{"compound": "Sc₄As₂PSe", "space_group": "P4/mmm, #123", "method": "MS1", "enthalpy of formation [eV atom⁻¹]": -1.58}
{"compound": "ordered Ba₀.₅Sr₀.₅Fe₂Se₄", "space_group": "P4/m, #83", "method": "DFT-r2SCAN", "remark": "not the ground state", "enthalpy of formation [eV atom⁻¹]": -0.83}
{"compound": "BiSbIn₆S₁₂", "space_group": "Pm, #6", "method": "DFT-PBEsol", "enthalpy of formation [eV atom⁻¹]": -0.51}
{"compound": "ZnMg₄CdTe₆", "space_group": "Cm, #8", "method": "SevenNet-l3i5+D3(BJ) (machine-learned potential)", "enthalpy of formation [eV atom⁻¹]": -0.66}
{"compound": "WSSe", "space_group": "Pmma, #51", "system": "two-dimensional crystal, 1 layer", "method": "r²SCAN+D3(BJ)", "enthalpy of formation [eV atom⁻¹]": -0.72}
{"compound": "Pt₆MnTi₅", "space_group": "Immm, #71", "method": "DFT-r2SCAN", "enthalpy of formation [eV atom⁻¹]": -0.93}
{"compound": "BaScAgSe3", "space_group": "P21/m", "method": "DFT-r2SCAN", "enthalpy of formation [eV atom⁻¹]": -1.69}
{"compound": "Al₂Ag₂Ba", "space_group": "I4/mmm, #139", "method": "MACE-MPA-0 (machine-learned potential)", "enthalpy of formation [eV atom⁻¹]": -0.22}